First-principles data

- gas-phase dissociative electron attachment e⁻ + RhCp(CO)(OH2) → RhCp(CO)⁻ + H2O: ωB97M-V//ωB97X-D3(BJ) (remark: not checked against measurements) 0 K thermochemical threshold energy -0.71 eV